Calculated properties

## Cd₄Hg₂SeTe₅ (Cm), at 1 GPa
DFT-HSE06 results
d_max from Cd to its first coordination shell: 2.848 Å
relative volume variation: -2.277 %